DFT results

We ran r²SCAN on an In atom (bonded to 5 O; 3.88 Å from the defect) at an O vacancy holding two H (charge +2; as one H on metal and a hydroxyl; the missing O was bonded to 1 In, 1 Ga and 2 Zn; nearest metals In at 1.8 Å, Zn at 2.0 Å, Zn at 2.2 Å, Ga at 2.4 Å and Zn at 3.6 Å) in amorphous oxide with a metal composition of In:Ga:Zn = 2:1:1 (remark: such values missed their lab check, which had only other elements; a learned potential made the glass) and found that its ¹¹⁵In C_Q is -239 MHz and its asymmetry η<sub>Q</sub> of the quadrupole coupling tensor is 0.70.

We ran HISS on a substitutional nitrogen impurity (N_O) in amorphous In-Ga-Zn-O of composition In:Ga:Zn = 3:1:2 (O site with d(O–Ga) = 1.85 Å, d(O–Zn) = 2.02, 2.05 Å and d(O–In) = 2.11 Å in the defect-free cell, ε<sub>F</sub> at CBM, μ = ½E(N<sub>2</sub>) and ½E(O<sub>2</sub>)) (remark: a learned potential made the glass; not checked against measurements, and a related check on crystals missed; a single hole may be bound too weakly; one site in one model) and found that its defect formation energy, q = 0 is 5.05 eV.

When layered hexagonal Ga<sub>0.75</sub>Sc<sub>0.25</sub>N doped with 16.7 cat% B, held flat (relaxed lattice parameters and positions (zero stress), one Ga<sub>28</sub>Sc<sub>12</sub>B<sub>8</sub>N<sub>48</sub> SQS, no configurational averaging) is calculated with LDA (remark: not checked against measurements), the unit-cell dimension a is 3.243 Å and the lattice constant c is 4.787 Å.

We ran optB88-vdW//rev-vdW-DF2 on the reaction CH2NH* → CHNH* + H* on Mo(321) (remark: not checked against measurements) and found that its surface reaction energy ΔE, each adsorbate in its own cell is -0.44 eV.

We ran PBEsol on r²SCAN geometries on the recoil ejection of Pd from the surface of bare Pd(110) (kick along the outward normal to the Pd atom, which has 7 Pd-Pd bonds to the surface and is outermost, 0.86 nm² cell at 0 K) (remark: the same calculation in r2SCAN missed its lab check on differences between elements' cohesive energies) and found that its E<sub>removal</sub> (neutral Pd to infinite separation, unrelaxed) is 4.92 eV.

We ran PBE0-D3(BJ)/SMD//B3LYP-D4 on aqueous Si–Cl bond cleavage in Si(OH)<sub>3</sub>-Cl by H2O with the assistance of HF (3 additional explicit water molecules, 1 M etchant, direct pathway without adduct formation) (remark: this method missed its lab check) and found that its ΔG of the reactant complex vs. separated reactants (25 °C) is 18.3 kJ mol⁻¹, its Gibbs energy at 25 °C of the activated complex (formation of Si–O, rupture of Si–Cl, 2 hydrogen transfers) taking the separated reactants as zero is 53.9 kJ mol⁻¹ and its relative Gibbs energy of the post-reaction complex (25 °C, separated reactants as zero) is -17.7 kJ mol⁻¹.

When the gas-phase dissociation In(C5Me5)Me2 → In(C5Me5)Me + CH3 is calculated with PBE0-D3(BJ)//ωB97X-D3(BJ) (remark: not checked against measurements), the 0 K bond dissociation energy is 2.35 eV.

When bis(2,4-dimethylpentadienyl)ruthenium adsorbed on a full inhibitor layer of (dimethylamino)trimethylsilane (bound by SiMe3(NMe2) + H* → SiC3H9* + C2H7N; 2.8 per nm²) on OH-terminated amorphous SiO<sub>2</sub> (4.1 OH nm⁻²) (1.45 nm² of surface per supercell) is calculated with transition-state theory on optB88-vdW//r²SCAN+rVV10 (remark: not checked against measurements; one patch of a glass that a learned potential made; the slab has a lower form; with estimated vibrations), the log10 k<sub>des</sub> (k<sub>des</sub> in s⁻¹) for desorption of the intact molecule at 150 °C is 10.2, the log10 k<sub>des</sub> (k<sub>des</sub> in s⁻¹) for desorption of the intact molecule at 250 °C is 11.9 and the log10 k<sub>des</sub> (k<sub>des</sub> in s⁻¹) for desorption of the intact molecule at 350 °C is 13.0.

We ran HSE06 on r²SCAN geometries on Ga interstitial in a-Si<sub>2</sub>N<sub>2</sub>O (energetically preferred site of each cell, arithmetic mean over cells) (remark: not checked against measurements; a learned potential made the glass; the guest binds to a flaw of the glass in some cells; an electronic state is unsure) and found that its (+1/0) thermodynamic transition level above the valence band edge is 2.93 eV.

We ran r²SCAN+rVV10 on an unsupported (110) nanosheet comprising 7 cationic layers of c-ZrO<sub>2</sub> (Fm-3m) (unpassivated, symmetry enforced) (remark: not checked against measurements; keeps its phase only while its symmetry is held) and found that its average cation Bader charge in cation layer 1 from the surface (averaged over both surfaces) is 2.62 e, its average cation Bader charge in cation layer 2 from the surface (averaged over both surfaces) is 2.69 e, its average cation Bader charge in cation layer 3 from the surface (averaged over both surfaces) is 2.71 e and its average cation Bader charge in cation layer 4 from the surface (averaged over both surfaces) is 2.71 e.

We ran HSE06-D3//r²SCAN+rVV10 on H2S adsorbed on GaAs(100)-(2×2), ending in As-S pairs (molecular adsorption, coverage 0.78 nm⁻²) (remark: not checked against measurements) and found that its E<sub>ads</sub> (negative for stable adsorption) is -0.46 eV.

We ran PW6B95-D3(BJ)//ωB97X-D3(BJ) on the reactant complex of the gas-phase abstraction Cu(iPr-amd) + CH3 → Cu(CH3CH(CH3)NC(CH3)NC(CH3)CH3) + CH4 (doublet; iPr-amd: N,N'-diisopropylacetamidinate) (remark: not checked against measurements) and found that its ΔH_298 with respect to the isolated reactants is -113.2 kJ mol⁻¹.

When the gas-phase reaction BrF3 → BrF2 + F is calculated with a collision-limit estimate on PBE0-D3(BJ) (remark: not checked against measurements), the upper-limit estimate of log10(k<sub>∞</sub> / s⁻¹) at T = 200 °C is -7.7, the upper-limit estimate of log10(k<sub>∞</sub> / s⁻¹) at T = 300 °C is -3.3 and the upper-limit estimate of log10(k<sub>∞</sub> / s⁻¹) at T = 400 °C is -0.3.

We ran r²SCAN on cleavage along a (111) plane decorated with H interstitials in cubic Al in Fm-3m (H on the relaxed fracture surface, cleaved across a 2.30 Å interplanar gap, 29.04 H atoms/nm² in the plane (2 per primitive planar cell), neutral supercell) (remark: the height means little) and found that its vertical distance of hydrogen above the highest host atom (smaller of 2 different values) is 3.29 Å and its Δz of H above the topmost host-lattice atom (upper of 2 unique values) is 3.89 Å.

When I<sub>C</sub> in cubic diamond (C) (+1 charge state, 1 × 10²⁰ defects per cm³, at 300 K within the relaxation time approximation, excluding scattering by free carriers) is calculated with HSE06 (partly with r²SCAN force constants) + T-matrix and Boltzmann transport (remark: the same calculation in r2SCAN missed its lab check on dopants that give free carriers; from a small supercell, whose images affect the defect strongly; the force constants are rough), the frequency below which phonons carry 50% of the heat is 11 THz and the mean free path below which phonons carry 50% of the heat is 120 nm.

We ran PBEsol ΔSCF on HSE06 geometries on an added F atom (bonded to 1 Zn at 2.07 Å and 1 In at 2.15 Å with an angle of 86°; 4.2 Å into the amorphous In3GaZn2O8 from the interface) at an O vacancy with added 2 F (charge 0; 6.6 Å into the amorphous In3GaZn2O8 from the interface) in a stack of all-amorphous Al<sub>2</sub>O<sub>3</sub>-on-In<sub>3</sub>GaZn<sub>2</sub>O<sub>8</sub> stack (remark: atoms' shifts narrowly missed their lab check; one small model of the interface; includes a wider rearrangement of the stack) and found that its E<sub>CL</sub>(F 1s) − E<sub>VBM</sub>(a-In<sub>3</sub>GaZn<sub>2</sub>O<sub>8</sub>) on a binding-energy scale calibrated to one measured line is 682.52 eV.

We ran ωB97M-V//PBE0-D3(BJ) on the gas-phase reaction ZnH(nPr) → ZnH2 + propene (remark: not checked against measurements) and found that its H<sub>TS</sub> − H<sub>reactants</sub> at 298 K, single step is 175.1 kJ mol⁻¹, its activation Gibbs energy ΔG‡ at 298 K and 1 bar for a single step is 178 kJ mol⁻¹, its activation Gibbs energy ΔG‡ at 500 K and 1 bar for a single step is 179 kJ mol⁻¹ and its activation Gibbs energy ΔG‡ at 700 K and 1 bar for a single step is 180 kJ mol⁻¹.

We ran r²SCAN+rVV10 on an unsupported 8-cation-layer (101) slab cleaved from ferroelectric o-Hf<sub>0.5</sub>Zr<sub>0.5</sub>O<sub>2</sub> (Pca21) (polar axis c, Hf and Zr in alternate planes, at -3% biaxial strain, bare, faces named by its polarization as cut) (remark: not checked against measurements) and found that its E<sub>bulk</sub>(parent crystal, same strain) − E<sub>bulk</sub>(monoclinic P21/c, unstrained) is 117.9 meV per cation.

When the band of the Si-Ge stretch of GeH3 bonded to Si (mixed with the motion of the slab's own bonds; one mode per cell) at the reacting site after the step GeH4(g) → GeH3* + H* (at the two atoms of one dimer (bare Si and bare Si)) on clean Si0.25Ge0.75(001)-2×1 (computational cell 2.5 nm² in area) is calculated with r²SCAN+rVV10 (remark: the product may have lower forms), the mean bond length ⟨r⟩ of the stretching bonds is 2.370 Å, the k<sub>∥</sub> (Cartesian, interatomic, along the bond) is 8.7 eV/Å² and the contribution of the assigned motion to the band is 49 %.

We ran r²SCAN on C<sub>i</sub>–C<sub>i</sub> in 4H-SiC (4H polytype, charge 0, Cs symmetry, local vibrational mode: the 7th highest of 7, mostly of atoms other than the defect's C and C, in a phonon gap) (remark: its lab check passed, but had no case like this) and found that its harmonic frequency ω is 715 1/cm, its wavenumber ν̃ in the harmonic approximation with both defect C atoms labelled with C-13 instead of C-12 is 714 1/cm and its harmonic frequency with one ¹²C atom 1.44 Å from the defect's C replaced by ¹³C is 706 1/cm.

We ran HSE06 ΔSCF on an O atom (bonded to 2 Si at 1.60 Å with an angle of 134°; 3.0 Å from the defect's centre; 5.2 Å into the amorphous SiO2 from the interface) at interstitial H (charge -1; 6.0 Å into the amorphous SiO2 from the interface) in a stack of (111)Si/SiO<sub>2</sub> structure (remark: atoms' shifts narrowly missed their lab check; one small model of the interface) and found that its O 1s core-level shift relative to the same atom in the defect-free structure is -0.73 eV.

We ran BEEF-vdW on rescaled rev-vdW-DF2 geometries on Al_Ti in Ti(0001) (site depth 2.2 Å) (remark: the same calculation in rev-vdW-DF2 missed its lab check on pure metals; magnetic, but relaxed without spin) and found that its E<sub>sub</sub> (Al replacing Ti, solid Al and Ti as references) is -0.84 eV and its segregation energy E<sub>seg</sub> with respect to the same type of site at a depth of 4.5 Å (negative if this site is favoured) is 0.15 eV.

We ran r²SCAN-D4//ωB97X-D3(BJ) on the gas-phase dissociative ionization e⁻ + RuCp(CO) → RuCp + CO⁺ + 2 e⁻ (remark: not checked against measurements) and found that its thermodynamic threshold (T = 0 K) is 16.63 eV.

When an O atom (bonded to 2 In, 1 Ga and 1 Zn; 2.88 Å from the defect) at an O vacancy (charge 0; the missing O was bonded to 3 In and 1 Ga; nearest metals Ga at 1.8 Å, In at 2.0 Å, In at 2.3 Å, In at 2.6 Å and Ga at 3.6 Å) in am-InGaZnO<sub>4</sub> is calculated with HSE06 on r²SCAN geometries (remark: such values missed their lab check; a learned potential made the glass; it may ionize in a larger cell), the ¹⁷O QCC (C_Q) is 4.48 MHz.

When wurtzite Zn0.67Mg0.33O with Y on 8.33% of the cation sites and compensating vacancies on 4.17% of the cation sites (stress-free, one quasi-random Zn26Mg16Y4O48 cell, single domain) is calculated with GGA-PBEsol (remark: the same calculation in r2SCAN+rVV10 missed its lab check), the d<sub>33</sub> is 22.2 pm/V, the d<sub>31</sub> is -10.3 pm/V, the d<sub>15</sub> is -14.4 pm/V and the effective d33,f of a film clamped by its substrate, along c is 9.68 pm/V.

We ran r²SCAN on Ca-Ti co-doped wurtzite GaN with 12.5% Ca and 12.5% Ti on the cation sites (relaxed lattice parameters and positions (zero stress), one Ga<sub>36</sub>Ca<sub>6</sub>Ti<sub>6</sub>N<sub>48</sub> SQS, no configurational averaging) (remark: not checked against measurements) and found that its unit-cell dimension a is 3.280 Å and its lattice constant c is 5.232 Å.

When N<sub>2</sub>H<sub>4</sub>(ad) → NH<sub>2</sub>NH(ad) + H(ad) on EtCp/Ru(0001) (EtCp precoverage 1.9 × 10¹⁴ cm⁻²) (slab area 1.59 × 10⁻¹⁴ cm² per cell) is calculated with harmonic transition-state theory on RPBE//rev-vdW-DF2 (remark: any barrier to entering the layer is left out), the log10 of the reactive sticking coefficient at 300 °C, neglecting site blocking by the layer is -12.6.

We ran LAK on hexagonal LaAu<sub>2</sub> intermetallic in P6/mmm (r2SCAN-optimized geometry) (remark: the lattice has imaginary phonons at 295 K in one or more functionals) and found that its ballistic conductance per unit area across the (0001) plane is 0.484 ×10¹⁵ S/m², its ballistic conductance per unit area across the (10-10) plane is 0.644 ×10¹⁵ S/m², its ballistic conductance per unit area across the (11-20) plane is 0.660 ×10¹⁵ S/m² and its ballistic conductance per unit area across the (10-11) plane is 0.600 ×10¹⁵ S/m².

When the reaction Sc-O + H2O → Sc-OH + H-O of one molecule with one Sc-O bond in amorphous Sc2O3 (at one 2.14 Å bond picked as typical, with the attacked Sc bonded to 6 O, and the leaving O to 4 Sc at angles of 97°, 98° and 118° to the bond, at the transition state) is calculated with r²SCAN+rVV10 (remark: a learned potential made the glass; other bonds change too; the attacked bond doesn't fully break), the r(Sc_attacked–O_leaving) is 2.39 Å, the Sc(attacked)–O(molecule) distance is 2.20 Å, the O–H distance (O from the molecule, H the transferred atom) is 1.30 Å and the d(O_leaving–H_transferred) is 1.09 Å.

When the dissociation of cyclo[CH(O)CHCH<sub>2</sub>CH<sub>2</sub>CHCH]* into chd* and O* on the Rh(211) surface (chd: 1,3-cyclohexadiene) is calculated with harmonic transition-state theory on rev-vdW-DF2 (remark: this method missed its lab check on barriers), the log10 k<sub>fwd</sub> (s⁻¹) at 200 °C is 8.4, the log10 k<sub>fwd</sub> (s⁻¹) at 300 °C is 9.2, the log10 k<sub>fwd</sub> (s⁻¹) at 400 °C is 9.8 and the log10 of the reverse rate constant in s⁻¹ at 300 °C, per site at unit coverages is -4.0.

We ran r²SCAN on V_O near the a-HfO<sub>2</sub>/a-In<sub>3</sub>GaZn<sub>2</sub>O<sub>8</sub> interface (mixed Ga/Hf/Zn coordination (1/1/1), 0.5 Å inside a-In<sub>3</sub>GaZn<sub>2</sub>O<sub>8</sub> from interface 1) (remark: one site in one model; a metastable level in HSE06; the glass itself may hold the carrier; the same calculation in HSE06 missed its lab check) and found that its ε(+1/0) − E<sub>VBM</sub>, a-In<sub>3</sub>GaZn<sub>2</sub>O<sub>8</sub> is 0.31 eV.

We ran r²SCAN-D4//ωB97X-D3(BJ) on the gas-phase dissociative electron attachment e⁻ + ZrCl2(NEt2) → ZrCl2 + NEt2⁻ (remark: not checked against measurements) and found that its thermodynamic threshold (T = 0 K) is 3.34 eV.